| compound | space group | theory | remark | highest zone-center phonon frequency [cm-1] |
|---|---|---|---|---|
| AlCoRuNb | P4mm | SevenNet-0 (machine-learned potential) | doubtful: it relaxed to a cell whose proportions differ from the given one's by over 8%; without LO-TO splitting | 314 |